dehydrated amorphous SiO2 with strained, exposed Si sites and 1.4 free OH/nm², C atom (in C3H7Cl2Si; bonded to 2 H, C and Si) of reacted Si(nPr)Cl3 (split into C3H7Cl2Si (on O) and Cl (on Si)), adsorbed at a surface density of 0.69 × 10¹⁴ per cm²
functional: HSE06 ΔSCF on r2SCAN+rVV10 geometries
remark: not checked against measurements; one small patch, and a learned potential made the glass; the surface is metastable, as it has a lower form; other products may be lower
core-level C 1s binding-energy shift (relative to C bonded to 2 H, C and Si in gaseous Si(nPr)Cl3): -0.50 eV

Ru(0001) slab with an ordered (2×2) overlayer of O adatoms in threefold hcp positions (¼ monolayer), C atom (in C4H10Ga; bonded to 3 H and C; one of 2 alike) of reacted GaEt3 (split into C4H10Ga (on Ru) and C2H5 (on Ru)), adsorbed at a surface density of 0.99 × 10¹⁴ per cm²
functional: PBEsol ΔSCF on r2SCAN+rVV10 geometries
remark: not checked against measurements; other products may be lower
C 1s binding energy shift relative to C bonded to 3 H and C in gas-phase triethylgallium, after adding the work function of the adsorbate-free surface: -0.97 eV